{"formula": "ordered Mg0.75Zn0.25Se0.75S0.25", "sg": "P4/mmm, tetragonal", "xc": "DFT-PBEsol", "remark": "doubtful: the cell and its end members may not have kept one structure", "energy of mixing from Mg3ZnS4 and Mg3ZnSe4 in the Pm-3m structure [meV/atom]": 18.98}